PtPd4Bi in No. 12 by r2SCAN -> heat of formation -0.17 eV atom⁻¹